| Compound | Case | Theory | d(Y–O) for the bond to the leaving group [Å] | Magnitude of the imaginary vibrational frequency [cm⁻¹] | Interatomic distance r(Y-O) for the developing bond [Å] | Bond angle between the attacking and departing groups [degrees] |
|---|---|---|---|---|---|---|
| Y2O3 model cluster YF2(H2O)-OY(OH)2(H2O) at the second transition state of its yttrium–oxygen bond scission by H3PO4 in aqueous medium | 3 further explicit waters, etchant at 1 mol/L, a path on which the metal first binds the new group; at this point: Y-O forms | B3LYP-D4/C-PCM | 2.288 | 94 | 3.003 | 82 |